Formula	Case	Method	Remark	Log10 of the rate of crossing the barrier in s⁻¹ (from the gas at 1 Torr, per free site, 400 °C)	Log10 of the rate of crossing the barrier in s⁻¹ (from the gas at 1 Torr, per free site, 600 °C)	Log10 of the rate of crossing the barrier in s⁻¹ (from the gas at 1 Torr, per free site, 800 °C)	Log10 of the rate of crossing the barrier in s⁻¹ (from the gas at 1 Torr, per free site, 1000 °C)
clean Si(001)-(2×1)	reaction SiH2Cl2(g) → SiHCl2* + H* (dissociative adsorption) at neighbouring atoms of two dimers in one row (bare Si and bare Si), lateral cell area of 2.36 nm²	transition-state theory on RPBE//r2SCAN+rVV10	r2SCAN+rVV10 missed its lab check on barriers; the path was followed in a higher electronic state	-2.3	-1.4	-0.8	-0.4